compound & case & method & remark & result \\
\hline
bare (100) face of TiN & reaction [C4H10O3Si]H* + RuO4 → [C4H10O3Si]ORuO2(OH)* at a full inhibitor layer of butyltrihydroxysilane (bound by Si(nBu)(OH)3 → SiC4H11O3* + ½ H2; 5.6 per nm²), cell footprint 1.78 nm², gas pressure set to 10 Pa & transition-state theory on r2SCAN+rVV10 & not checked against measurements; with estimated vibrations & Arrhenius activation energy of the reaction from the adsorbed state at 250 °C 1.15 eV; log10 of the prefactor of the reaction from the adsorbed state in s⁻¹ at 250 °C 10.8; log10 of the first-order rate constant for reaction of the adsorbed species, in s⁻¹, at 250 °C -0.3; decadic logarithm of the reverse reaction rate constant, k in s⁻¹, at 250 °C -8.0; log10 of the reaction probability at 250 °C -10.6 \\
a-HfO2 slab with 6.7 surface OH per nm² & reaction Hf(NMe2)4 → HfC8H24N4(H)* (in which the surface's O-H bond parts, with what it took from the surface in brackets; Hf(NMe2)4 = tetrakis(dimethylamido)hafnium) at a full inhibitor layer of CF3C2H4SH (bound by CF3C2H4SH + OH* → C3H4SF3* + H2O; 3.3 per nm²), cell footprint 1.19 nm², gas pressure set to 10 Pa & transition-state theory on ωB97M-V//r2SCAN+rVV10 & not checked against measurements; from a constrained structure, not a true saddle; one patch of a glass that a learned potential made; with estimated vibrations & Arrhenius activation energy of the reaction from the adsorbed state at 250 °C 0.23 eV; log10 of the first-order rate constant for reaction of the adsorbed species, in s⁻¹, at 250 °C 7.7; decadic logarithm of the reverse reaction rate constant, k in s⁻¹, at 250 °C 6.9; log10(r_fwd / s⁻¹) per site at 250 °C, reverse reaction neglected 0.2 \\
bare Cu(111) surface & reaction TiBr4 → TiBr3* + Br* at a full inhibitor layer of aniline (bound by aniline → C6H6N* + ½ H2; 5.4 per nm²), cell footprint 1.48 nm², gas pressure set to 10 Pa & transition-state theory on rev-vdW-DF2//r2SCAN+rVV10 & not checked against measurements; a surface atom is drawn up, over an unknown barrier; from a constrained structure, not a true saddle; the inhibitors move aside, over an unknown barrier; the top may be a constrained point on the way into the layer; the top of the way in, as none of the reaction's own was located; with estimated vibrations & Arrhenius activation energy of the reaction from the adsorbed state at 400 °C 3.02 eV; log10 of the first-order rate constant for reaction of the adsorbed species, in s⁻¹, at 400 °C -9.5; log10(r_fwd / s⁻¹) per site at 400 °C, reverse reaction neglected -20.4 \\
a-SiO2 slab with 4.1 surface OH per nm² & reaction O-H* + Ru(acac)2(CO)2 → O-Ru(acac)(CO)2* + Hacac (Ru(acac)2(CO)2 = bis(acetylacetonato)dicarbonylruthenium) at a full inhibitor layer of (dimethylamino)trimethylsilane (bound by SiMe3(NMe2) + H* → SiC3H9* + C2H7N; 2.8 per nm²), less one molecule per cell,, cell footprint 1.45 nm², gas pressure set to 10 Pa & transition-state theory on ωB97M-V//r2SCAN+rVV10 & not checked against measurements; crowded by its periodic images; from a constrained structure, not a true saddle; one patch of a glass that a learned potential made; the slab has a lower form; the top may be a constrained point on the way into the layer; with estimated vibrations & Arrhenius activation energy of the reaction from the adsorbed state at 250 °C 0.78 eV; log10 of the first-order rate constant for reaction of the adsorbed species, in s⁻¹, at 250 °C 3.5 \\